Calculated properties

Calculations on the neutral hydrogen interstitial in Al4Zn3Sr2Si (P-4m2, #115) (calculated in a cell of 30 atoms) with vdW-DF3-opt1 yield a DOS within ~0.4 eV of EF of 0.308 states/eV per atom.
With BEEF-vdW, we obtain for CoZr6As2 (P31m, #157) a DOS within ~0.4 eV of EF of 0.874 states/eV per atom.